[r2SCAN+D3(BJ)] SnSSe (P3m1), neutral S_Se center (site 2 of 2), 24-atom cell, from the pure elements (remark: doubtful: it includes the strain energy of another functional's geometry): defect formation enthalpy ΔHf = -0.23 eV
[DFT (r2SCAN)] lanthanum ruthenium phosphide (LaRu4P12) (Im-3), neutral Ru_i center, 34-atom cell, from the pure elements: defect formation enthalpy ΔHf = 1.36 eV
[SevenNet-l3i5+D3(BJ) (machine-learned potential)] cesium hexafluorohafnate (P-3), neutral V_F center, 27-atom cell, from the pure elements: defect formation enthalpy ΔHf = 5.63 eV
[DFT-PBEsol] Pt2Sn3 intermetallic (P63/mmc), neutral N_i center, 30-atom cell, Pt-rich: defect formation enthalpy ΔHf = 2.55 eV
[PET-OMat-S (machine-learned potential)] yttrium platinum silicide (YPt2Si2) (P4/nmm), neutral Pt_Y center, 30-atom cell, from the pure elements: defect formation enthalpy ΔHf = 3.67 eV
[PET-OMat-S (machine-learned potential)] AgAl3 intermetallic (P4/mmm), neutral V_Al center (next to 12 Al), under -1% of biaxial strain in the (001) plane, 32-atom cell, Ag-rich: defect formation enthalpy ΔHf = 0.50 eV
[SevenNet-0 (machine-learned potential)] HgZnSSe (R3m), neutral S vacancy, 28-atom cell, from the pure elements: defect formation enthalpy ΔHf = 1.23 eV
[PET-OMAD-S (machine-learned potential)] SnSi2Ge3 (P3m1), neutral Si_Ge center (next to 3 Si and 1 Sn), 24-atom cell, from the pure elements: defect formation enthalpy ΔHf = 0.11 eV
[DFT (LDA)] Hf5CN4 (R-3m), neutral B_i center, 30-atom cell, from the pure elements (remark: doubtful: it includes the strain energy of another functional's geometry): defect formation enthalpy ΔHf = 3.25 eV
[MACE-MPA-0 (machine-learned potential)] InGaNAs (R3m), neutral V_Ga center, 28-atom cell, from the pure elements: defect formation enthalpy ΔHf = 2.53 eV
[DFT-PBEsol] Sr3CaHF7 (Amm2), neutral V_F center (site 2 of 5), 24-atom cell, from the pure elements: defect formation enthalpy ΔHf = 6.60 eV
[r2SCAN+D3(BJ)] Bi2Sb2SeTe5 (Cm), neutral V_Bi center (site 2 of 2), 30-atom cell, from the pure elements: defect formation enthalpy ΔHf = 2.39 eV